First-principles data

According to DFT (LDA), Sn<sub>7</sub>Si<sub>3</sub> [R3m, no. 160] has a formation energy per atom of 0.11 eV/atom.

At the PET-OMAD-S (machine-learned potential) level, Pd3B2 [R-3c] shows a formation energy per atom of -0.20 eV/atom.